First-principles data

the reaction Ti(N(CH3)2)2Cl2* → Ti(CH3NCH2)(N(CH3)2)Cl2* + H* on Al-terminated γ-TiAl(110) precovered with 19.0 Ti per nm² (1.37 nm² cell) was studied in rev-vdW-DF2 (remark: the surface itself rearranges; the layer rearranges into a lower form than its reference), where its d_TS(C-H), breaking bond equals 1.49 angstrom, its ν_imag of the transition state (magnitude, slab frozen) equals 932 1/cm and its ΔZPE‡ (forward) equals -0.13 eV.
Within rev-vdW-DF2, the reaction HfCp2* → Hf(cyclo[CCHCHCHCH])(Cp)* + H* on Hf/N-terminated HfN(100) is found to have a d_TS(C-H), breaking bond of 1.60 angstrom, a ν_imag of the transition state (magnitude, slab frozen) of 851 1/cm, a Bader charge on the adsorbate in the transition state (net) of -0.88 e and a ΔZPE‡ (forward) of -0.20 eV.
the reaction CH2CHCH2* + O* → CH2CCH2* + OH* on the Pt(111) surface was studied in rev-vdW-DF2, where its d_TS(C-H), breaking bond equals 1.41 angstrom, its hydrogen-oxygen distance in the activated complex (bond being formed) equals 1.35 angstrom, its ν_imag of the transition state (magnitude, slab frozen) equals 1660 1/cm, its Bader charge on the adsorbate in the transition state (net) equals -0.54 e and its ΔZPE‡ (forward) equals -0.16 eV.
Within rev-vdW-DF2, the reaction CH3C(CH)O* → CH2C(CH)O* + H* on Al/Cu-terminated η2-CuAl(001) (axes b < c < a) is found to have a d_TS(C-H), breaking bond of 1.94 angstrom, a ν_imag of the transition state (magnitude, slab frozen) of 231 1/cm, a Bader charge on the adsorbate in the transition state (net) of -2.04 e and a ΔZPE‡ (forward) of -0.19 eV.
the reaction CH3* → CH2* + H* on Al/Rh-terminated RhAl(110) with 7.9 CH3 per nm² preadsorbed (1.01 nm² cell) was studied in rev-vdW-DF2, where its d_TS(C-H), breaking bond equals 1.85 angstrom, its ν_imag of the transition state (magnitude, slab frozen) equals 605 1/cm, its Bader charge on the adsorbate in the transition state (net) equals -0.84 e and its ΔZPE‡ (forward) equals -0.13 eV.
splitting of chemisorbed CH2CHCH into adsorbed CHCHCH and a hydrogen adatom on Al-terminated Ni2Al3(10-11) was studied in rev-vdW-DF2, where its d_TS(C-H), breaking bond equals 1.71 angstrom, its ν_imag of the transition state (magnitude, slab frozen) equals 902 1/cm, its Bader charge on the adsorbate in the transition state (net) equals -2.34 e and its ΔZPE‡ (forward) equals -0.19 eV.